Computed values

WMnB<sub>4</sub> (#71) | OFR2 (remark: doubtful: the cell and its end members may not have kept one structure) | mixing energy relative to MnB<sub>2</sub> and WB<sub>2</sub> in the P6/mmm structure -1.531 meV per atom